[the study of a defect (r2SCAN, against HSE06's band edges)] LuYO2(O2) (Cm, #8), H interstitial defect (H_i): defect formation energy at mid-gap under the most favorable growth conditions = 1.16 eV
[the study of a defect (r2SCAN, against HSE06's band edges, with one trapped carrier's self-interaction removed)] RbKCu2Te2 (P-3m1, #164), H interstitial defect (H_i): defect formation energy at mid-gap under the most favorable growth conditions = 1.26 eV
[the study of a defect (r2SCAN, against HSE06's band edges)] scheelite-type hafnium silicate, Ag interstitial defect (Ag_i): defect formation energy at mid-gap under the most favorable growth conditions = 8.18 eV, Ag_i formation energy (E_F at midgap, elemental Ag reference) = 8.18 eV
[the study of a defect (r2SCAN+rVV10, against HSE06's band edges, with one trapped carrier's self-interaction removed)] Tl2CS3 (C2/c), B on C's site: defect formation energy at mid-gap under the most favorable growth conditions = -0.37 eV
[the study of a defect (r2SCAN, against HSE06's band edges)] CuGe2P3 (Cc, #9), H interstitial defect (H_i): defect formation energy at mid-gap under the most favorable growth conditions = 1.61 eV
[the study of a defect (r2SCAN+rVV10, against HSE06's band edges)] MgGa4SnTe4I4 (P3m1), interstitial H: defect formation energy at mid-gap under the most favorable growth conditions = 1.17 eV
[the study of a defect (r2SCAN+rVV10, against HSE06's band edges)] scandium aluminate perovskite, Cl interstitial defect (Cl_i): defect formation energy at mid-gap under the most favorable growth conditions = 9.52 eV, Cl_i formation energy (E_F at midgap, elemental Cl reference) = 8.32 eV
[the study of a defect (r2SCAN, against HSE06's band edges)] Cu2MgSnTe4 (I-4), interstitial H: defect formation energy at mid-gap under the most favorable growth conditions = 1.60 eV
[the study of a defect (r2SCAN, against HSE06's band edges, with one trapped carrier's self-interaction removed)] ilmenite-type sodium niobate (R-3, #148), H interstitial defect (H_i): defect formation energy at mid-gap under the most favorable growth conditions = 0.40 eV
[the study of a defect (r2SCAN+rVV10, against HSE06's band edges, with one trapped carrier's self-interaction removed)] Al2Te2Se (C222_1, #20), Zn at the Al position (ZnAl): defect formation energy at mid-gap under the most favorable growth conditions = 0.13 eV
[the study of a defect (r2SCAN, against HSE06's band edges)] chalcopyrite magnesium silicon arsenide, H interstitial defect (H_i): defect formation energy at mid-gap under the most favorable growth conditions = 1.69 eV
[the study of a defect (r2SCAN, against HSE06's band edges)] Zn4AlAsS4 (I-4), P on S's site: defect formation energy at mid-gap under the most favorable growth conditions = 0.29 eV
[the study of a defect (r2SCAN, against HSE06's band edges)] CuZn2GaTe4 (Pc, #7), H interstitial defect (H_i): defect formation energy at mid-gap under the most favorable growth conditions = 1.84 eV
[the study of a defect (r2SCAN+rVV10, against HSE06's band edges)] Cu3PSeS3 (Pmn2_1, #31), H interstitial defect (H_i): defect formation energy at mid-gap under the most favorable growth conditions = 1.74 eV, defect formation energy of interstitial hydrogen in the +1 charge state for E_F at the top of the valence band = 1.06 eV
[the study of a defect (r2SCAN+rVV10, against HSE06's band edges)] moissanite-6H (silicon carbide), B at the C position (BC): defect formation energy at mid-gap under the most favorable growth conditions = 1.52 eV
[the study of a defect (r2SCAN+rVV10, against HSE06's band edges)] B25C6N25 (P1), O on N's site: defect formation energy at mid-gap under the most favorable growth conditions = 1.17 eV